{"formula": "ordered Hf₀.₇₅Zr₀.₂₅O₂", "sg": "Pmm2", "xc": "B3LYP", "theoretical maximum bandgap in the neighbourhood of the Fermi energy [eV]": 6.389, "theoretical E_gap (HOMO-LUMO) [eV]": 6.389}
{"formula": "SnGeSe2", "sg": "Pmc21", "case": "sheet, 3 layers", "xc": "rev-vdW-DF2", "remark": "doubtful", "VBM depth below vacuum [eV]": 4.93}
{"formula": "MnFePdSi", "case": "(110) slab, ≈8-Å-thick layer", "xc": "RPBE", "vacuum work function [eV]": 4.46}
{"formula": "GeSc₄Te₇", "sg": "P-3m1", "xc": "DFT (LDA)", "theoretical maximum bandgap in the neighbourhood of the Fermi energy [eV]": 0.554, "theoretical E_gap (HOMO-LUMO) [eV]": 0.554}
{"formula": "YScInN₃", "sg": "P3m1", "xc": "DFT-PBEsol", "remark": "doubtful: it includes the strain energy of another functional's geometry", "E_f [eV atom⁻¹]": -1.24}
{"formula": "NiCu₂", "sg": "Fm-3m", "case": "aluminum substitutional on nickel (Al_Ni), 1 of 8 replaced", "xc": "DFT-r2SCAN", "remark": "doubtful: the moment doesn't fit the electron count, so bands are partly filled on this k-mesh", "net spin magnetisation per cell [μB]": 1.296, "maximum local spin moment [μB]": 0.145}
{"formula": "SbNbS₄", "sg": "P2/m", "case": "free-standing 2D crystal, number of layers: 3", "xc": "PBE+D3(BJ)", "near-Fermi-level density of states (DOS, window half-width ≈ 0.2 eV) [states/eV per atom]": 0.176}
{"formula": "CdSn5O6", "sg": "Pmm2", "case": "Bi substituting for Sn (site 2 of 3), 1 in 10", "xc": "PET-OMat-S (machine-learned potential)", "substitution energy [eV]": 0.82}
{"formula": "wurtzite ZnSe(11-20) surface", "sg": "P6₃mc", "case": "film thickness 8.1 Å", "xc": "HSE06+D3(BJ)", "theoretical direct gap Eg,dir [eV]": 3.229, "experiment": "bulk ZnSe (wurtzite, P63mc): band gap 2.8 eV"}
{"formula": "Sn₆Ge₃PbSi₂", "sg": "C2", "xc": "DFT-r2SCAN", "remark": "doubtful: it includes the strain energy of another functional's geometry", "mixing enthalpy with respect to P-4m2 Sn₂GeSi and P-4m2 Sn₂GePb [meV/atom]": 6.496}
{"formula": "Zn₂CdHg₃S₃Te₃", "sg": "Cm", "xc": "DFT-r2SCAN", "average distance between Cd and its 4 nearest neighbours [Å]": 2.723, "average distance between Zn and its 4 nearest neighbours [Å]": 2.545}
{"formula": "body-centered tetragonal ZnO", "xc": "PBE0@PBE", "theoretical maximum bandgap in the neighbourhood of the Fermi energy [eV]": 3.409, "theoretical E_gap (HOMO-LUMO) [eV]": 3.409, "experiment": "ZnO (phase not stated): band gap 3.2 eV (near room temperature)"}
{"formula": "TiHfNbC₃", "sg": "P3m1", "case": "neutral carbon interstitial (Cᵢ), 24-atom simulation cell", "xc": "DFT-PBEsol", "near-Fermi-level density of states (DOS, window half-width ≈ 0.4 eV) [states/eV per atom]": 0.281}
{"formula": "Hg₂ZnTe₃(010) surface", "sg": "Imm2", "case": "film thickness 6.9 Å", "xc": "r2SCAN+rVV10", "VBM depth below vacuum [eV]": 5.22}
{"formula": "Ca₂P(10-11) surface", "sg": "R-3m", "case": "film thickness 3.5 Å", "xc": "DFT-r2SCAN", "remark": "doubtful: it includes the strain energy of another functional's geometry", "E_surf [J m⁻²]": 0.61}
{"formula": "CdZnSnGeO₆", "sg": "R3", "xc": "DFT-r2SCAN", "remark": "doubtful: it includes the strain energy of another functional's geometry", "E_f [eV atom⁻¹]": -1.66}